When trigonal Mg2H2O3 [P-3m1] (-3% uniaxial strain along [11-20], other dimensions held) is calculated with PET-OMAD-S+D3(BJ) (machine-learned potential), the lowest optical phonon at the zone centre (negative if imaginary) is -148.9 cm⁻¹.
When tetragonal Bi3Ga2In [I-4m2] is calculated with r²SCAN (remark: metallic, and in good metals electrons carry most of the heat; the lattice part leaves out scattering by electrons, so may be too high), the lowest optical phonon at the zone centre (negative if imaginary) is 29.28 cm⁻¹, the mean lattice thermal conductivity at 300 K is 6.823 W/(m K), the lattice thermal conductivity along the c axis at 300 K is 5.903 W/(m K) and the mean lattice thermal conductivity at 300 K with a single isotope of each element is 6.848 W/(m K).
We ran PET-OMat-S (machine-learned potential) on tetragonal PdSr2Ba2 [P4/mmm] and found that its lowest optical phonon at the zone centre (negative if imaginary) is 31.30 cm⁻¹.
When rhombohedral Au2LaRbBr6 [R3] is calculated with GGA-PBEsol, the lowest optical phonon at the zone centre (negative if imaginary) is -64.85 cm⁻¹.
We ran r²SCAN on hexagonal Ag3Ni2Zr [P6/mmm] and found that its lowest optical phonon at the zone centre (negative if imaginary) is -73.86 cm⁻¹.
When rhombohedral Zn4HgSe2Te3 [R3m] is calculated with GGA-PBEsol, the lowest optical phonon at the zone centre (negative if imaginary) is 22.56 cm⁻¹.
When trigonal Zr3S5Te [P3m1] (+1.5% uniaxial strain along [11-20]) is calculated with r2SCAN+D3(BJ), the lowest optical phonon at the zone centre (negative if imaginary) is 21.63 cm⁻¹.
We ran PET-OMAD-S (machine-learned potential) on orthorhombic Al5PAsSb3 [Imm2] and found that its lowest optical phonon at the zone centre (negative if imaginary) is 53.45 cm⁻¹, its mean lattice thermal conductivity at 300 K is 18.79 W/(m K) and its mean lattice thermal conductivity at 300 K with a single isotope of each element is 18.97 W/(m K).
We ran LDA on orthorhombic SnSTe [I212121] (remark: doubtful: it relaxed to a cell whose proportions differ from the given one's by over 8%) and found that its lowest optical phonon at the zone centre (negative if imaginary) is -37.81 cm⁻¹.
When orthorhombic La2SeO5 [Aem2] (at 2 GPa) is calculated with GGA-PBEsol, the lowest optical phonon at the zone centre (negative if imaginary) is -41.50 cm⁻¹, the mean electronic relative permittivity is 4.176 and the long-wavelength refractive index (mean over directions) is 2.044.
When rhombohedral Zn4Hg2S5Se [R3m] (+2% biaxial strain in the (0001) plane, other dimensions held) is calculated with HSE, the lowest optical phonon at the zone centre (negative if imaginary) is 24.53 cm⁻¹.
When chalcopyrite copper gallium telluride (+1.5% uniaxial strain along [110]) is calculated with GGA-PBEsol, the lowest optical phonon at the zone centre (negative if imaginary) is 56.06 cm⁻¹.
When orthorhombic Zn4SnSe5 [Imm2] (-0.5% biaxial strain in the (001) plane) is calculated with r²SCAN, the lowest optical phonon at the zone centre (negative if imaginary) is 20.61 cm⁻¹, the mean electronic relative permittivity is 7.398 and the long-wavelength refractive index (mean over directions) is 2.720.
When orthorhombic calcium zirconate [Pnma] is calculated with GGA-PBEsol, the lowest optical phonon at the zone centre (negative if imaginary) is 86.84 cm⁻¹, the mean electronic relative permittivity is 4.679 and the long-wavelength refractive index (mean over directions) is 2.163. In the lab, it shows a refractive index of 2.05 (orthorhombic perovskite, at 589 nm, least principal value).
We ran GGA-PBEsol on tetragonal hafnium titanate [I41md] and found that its lowest optical phonon at the zone centre (negative if imaginary) is 63.81 cm⁻¹.
We ran GGA-PBEsol on tetragonal Zn3Pd2Nb [P4mm] and found that its lowest optical phonon at the zone centre (negative if imaginary) is 79.26 cm⁻¹.